DFT (PBEsol) gives an individual Si atom on the (100) surface of Pd a shortest adatom–Pd bond length at the global-minimum site of 2.24 angstrom, a Δz from the clean surface's topmost atom, at the most stable binding site of 0.84 angstrom, an atoms-in-molecules (AIM) charge at the lowest-energy site of 1.28 e and a magnitude of the Hirshfeld atomic spin population N↑ − N↓ of the adatom at the minimum-energy site of 0.00 μB.